First-principles data

Calculations on Ag2Fe4S7 (space group P21, #4) with r²SCAN yield a largest atomic magnetic moment of 3.40 μB and a saturation magnetization of 0.00 T.